Calculated properties

Within GGA-PBEsol, a single Ti adatom on one-layer MoS2 (no reaction with the surface) (remark: the same calculation in r2SCAN+rVV10 missed its lab check) is found to have a single-atom adsorption strength relative to the gas-phase atom (higher = more strongly bound) of 3.04 eV.